InSbSi2Te6 in P312, neutral In vacancy | r2SCAN+rVV10 | vacancy-induced change in total magnetic moment 0.00 μB
PdSr$_{2}$Zn in #160, (0001) slab | RPA, on RPBE's structures | CO adsorption energy (RPA) -0.38 eV
CrKO$_{2}$ in #166, (10$\bar{1}$4) slab | r2SCAN+U | ionization potential 2.83 eV
AuZn$_{3}$ in #194, (10$\bar{1}$0) slab | r2SCAN meta-GGA | electron work function 4.43 eV